With DFT-r2SCAN, we obtain for NbSe$_4$(100) (P4/mcc) an E$_{vac}$ − E$_F$ of 5.43 eV.
With DFT-r2SCAN, we obtain for BaGe$_2$(01-11) (P-3m1) an E$_{vac}$ − E$_F$ of 3.36 eV.